HSE gives RbPbI3 (R-3c) a volume of 48.5 Å³ per atom.
r²SCAN gives ZrPt2Si3 (I4/mmm) a volume of 16.4 Å³ per atom.